Simulation summary

Task: estimate the DFT (PBEsol) result for a Cd substitutional on In in bixbyite In2O3 in Ia-3 (C2-symmetric In site, charge -1).
Answer: Cd–O distance to the 2 nearest O neighbors 2.22 Å, stretching force constant between cadmium and each of its 2 nearest oxygen atoms 4.6 eV/Å², Cd–O distance (3rd to 4th nearest O atoms) 2.32 Å, radial force constant per pair for the 3rd to 4th shortest Cd–O distances 2.3 eV/Å², Cd–O distance (5th to 6th nearest O atoms) 2.34 Å and radial spring constant between cadmium and the 5th to 6th closest oxygen atoms 2.2 eV/Å²